Computed values

amorphous In-Ga-Zn-O (In:Ga:Zn = 1:4:1), Ga atom (bonded to 5 O at 1.86 to 2.09 Å), quenched structure 8, no defects by r²SCAN (remark: such values missed their lab check; a learned potential made the glass) => ⁷¹Ga QCC (C_Q) 14.5 MHz, quadrupolar asymmetry parameter η_Q 0.60
amorphous GaZnO_x (Ga/Zn = 2/1), Ga atom (bonded to 4 O; 3.99 Å from the defect) at interstitial H (charge -1; as H on metal; nearest metals Ga at 1.6 Å, Zn at 1.8 Å, Ga at 3.0 Å, Ga at 3.1 Å and Ga at 3.2 Å) by r²SCAN (remark: such values missed their lab check; a learned potential made the glass; usually not the lowest form at this charge; includes a lasting rearrangement of the glass) => ⁷¹Ga QCC (C_Q) -19.0 MHz, quadrupolar asymmetry parameter η_Q 0.27
amorphous InGaO_x (In/Ga = 1/5), Ga atom (bonded to 4 O; 3.86 Å from the defect) at interstitial H (charge -1; as H on metal; nearest metals Ga at 1.5 Å, In at 2.5 Å, Ga at 2.8 Å, Ga at 2.9 Å and Ga at 3.2 Å) by LAK on r2SCAN geometries (remark: such values missed their lab check; a learned potential made the glass; usually not the lowest form at this charge) => ⁷¹Ga QCC (C_Q) -21.9 MHz
amorphous In-Ga-Zn-O (In:Ga:Zn = 2:3:1), Ga atom (bonded to 4 O at 1.84 to 1.91 Å), quenched structure 8, no defects by HSE06 on r2SCAN geometries (remark: such values missed their lab check; a learned potential made the glass) => ⁷¹Ga QCC (C_Q) 12.0 MHz
amorphous In-Ga-Zn oxide (In:Ga:Zn = 1:2:1), Ga atom (bonded to 5 O at 1.84 to 2.00 Å), defect-free, quenched sample 8 by r²SCAN (remark: such values missed their lab check; a learned potential made the glass) => ⁷¹Ga QCC (C_Q) -8.5 MHz, quadrupolar asymmetry parameter η_Q 0.11
amorphous InGaO_x (In/Ga = 1/2), Ga atom (bonded to 4 O; 3.56 Å from the defect) at an O vacancy (charge +2; the missing O was bonded to 3 In and 1 Ga; nearest metals In at 2.3 Å, In at 2.3 Å, Ga at 2.5 Å, In at 2.9 Å and Ga at 3.6 Å) by LAK on r2SCAN geometries (remark: such values missed their lab check; a learned potential made the glass; includes a lasting rearrangement of the glass) => ⁷¹Ga QCC (C_Q) -21.3 MHz
amorphous GaZnO_x (Ga/Zn = 5/1), Ga atom (bonded to 5 O at 1.79 to 2.28 Å), quenched structure 5, no defects by HSE06 on r2SCAN geometries (remark: such values missed their lab check; a learned potential made the glass) => ⁷¹Ga QCC (C_Q) -19.7 MHz
non-crystalline Ga2O3, Ga atom (bonded to 5 O at 1.83 to 2.22 Å), quenched structure 8, no defects by HSE06 on r2SCAN geometries (remark: such values missed their lab check; a learned potential made the glass) => ⁷¹Ga QCC (C_Q) 22.2 MHz
amorphous In-Ga-Zn-O (In:Ga:Zn = 2:1:1), Ga atom (bonded to 5 O; 2.67 Å from the defect) at interstitial H (charge -1; as a hydroxyl; nearest metals Zn at 2.6 Å, Ga at 2.7 Å, In at 2.7 Å, In at 2.7 Å and Zn at 3.1 Å) by r²SCAN (remark: such values missed their lab check; a learned potential made the glass; it may ionize in a larger cell; metals trap two of the electrons, and in HSE06 such forms are almost never as stable as charge +1) => ⁷¹Ga QCC (C_Q) 14.6 MHz, quadrupolar asymmetry parameter η_Q 0.45
amorphous In-Ga-Zn-O (In:Ga:Zn = 3:2:1), Ga atom (bonded to 4 O; 3.14 Å from the defect) at an O vacancy (charge +2; the missing O was bonded to 1 In, 2 Ga and 1 Zn; nearest metals In at 2.3 Å, Zn at 2.4 Å, Ga at 2.6 Å, Ga at 2.7 Å and Ga at 3.1 Å) by LAK on r2SCAN geometries (remark: such values missed their lab check; a learned potential made the glass) => ⁷¹Ga QCC (C_Q) 24.0 MHz
amorphous InGaO_x (In/Ga = 1/1), Ga atom (with a share of the trapped electrons; neighbours O at 1.88, 1.88 and 1.94 Å; nearest metal In at 2.67 Å; 1.5 Å from the defect) at an O vacancy (charge 0; the missing O was bonded to 1 In and 2 Ga; nearest metals Ga at 1.5 Å, In at 1.6 Å, Ga at 2.6 Å, Ga at 3.3 Å and In at 3.4 Å) by HSE06 on r2SCAN geometries (remark: such values missed their lab check; a learned potential made the glass; the sign means little, as η is near 1) => ⁷¹Ga QCC (C_Q) 13.1 MHz, quadrupolar asymmetry parameter η_Q 0.99
amorphous GaZnO_x (Ga/Zn = 1/1), Ga atom (bonded to 4 O at 1.82 to 1.88 Å) (the higher in coupling of 2 such), quenched structure 3, no defects by r²SCAN (remark: such values missed their lab check; a learned potential made the glass) => ⁷¹Ga QCC (C_Q) 13.7 MHz, quadrupolar asymmetry parameter η_Q 0.38
amorphous InGaZnO4 quenched at 3 K/ps, Ga atom (bonded to 4 O; 3.13 Å from the defect) at an O vacancy (charge +2; the missing O was bonded to 1 In and 1 Ga; nearest metals In at 2.3 Å, Zn at 2.9 Å, Ga at 3.1 Å, In at 3.2 Å and In at 3.3 Å) by HSE06 on r2SCAN geometries (remark: such values missed their lab check; a learned potential made the glass; includes a lasting rearrangement of the glass) => ⁷¹Ga QCC (C_Q) 22.7 MHz